Simulation summary

[PBEsol] TiZn (Pmma), using the TiAl cell parameters: density of states within about 0.4 eV of the Fermi level = 1.008 states/eV per atom, Drude plasma energy (mean over directions) = 3.468 eV, resistivity times mean free path, ρλ (mean over directions) = 12.29 10⁻¹⁶ Ω m²
[PBEsol] Li2InAlSeS3 (P1) (remark: without LO-TO splitting): top optical phonon = 427 cm-1
[r²SCAN] LuScN2 (C2/m): volume = 12.4 Å³/atom
[PET-OMAD-S (machine-learned potential)] Ti2MoAl (P4/mmm): bulk modulus = 133 GPa
[PET-OMat-S+D3(BJ) (machine-learned potential)] ScGa4N5 (I-4m2): bulk modulus = 166 GPa
[rVV10] HfVSe4 (P2/m): net moment = 0.19 μB/atom
[MS0] LaYO4 (P1): volume = 14.2 Å³/atom
[PBEsol] In3BPSb3 (R3m): elastic constant C33 = 118.3 GPa, elastic constant C44 = 24.01 GPa, Poisson's ratio (Hill average) = 0.300, Vickers hardness (empirical estimate) = 3.768 GPa, longitudinal speed of sound in a polycrystal = 3.952 km/s, transverse speed of sound in a polycrystal = 2.112 km/s
[PBEsol] Zr2NiSn (P21/m): energy of formation = -0.49 eV/atom
[r2SCAN+SOC] ZnGa4P4S (R3m): energy of formation = -0.61 eV/atom
[DD-PBE0+SOC] Lu2In2GaN5 (R-3m): theoretical band gap = 1.96 eV
[r2SCAN+SOC] InGa2P3 (P63mc): theoretical band gap = 1.26 eV
[AK13] BeZnSi2Sb2P2 (C2): hole mass (harmonic mean over directions) = 0.251 m_e
[LDA] carbon dioxide (R-3m): lowest optical phonon at the zone centre (negative if imaginary) = 179.3 cm⁻¹
[PBEsol] GeGa2O4 (Ama2), biaxial ε_∥ = -1%, (010) plane (remark: without LO-TO splitting): top optical phonon = 818 cm-1
[r²SCAN] Ga2InAsSb2 (Imm2), uniaxial strain ∥ [001]: +4.5% (remark: without LO-TO splitting): top optical phonon = 227 cm-1